DFT results

Crystal, Symmetry, Functional, Formation energy [eV per atom]
Fr2MgTe2, Ibam, r2SCAN+rVV10, -1.2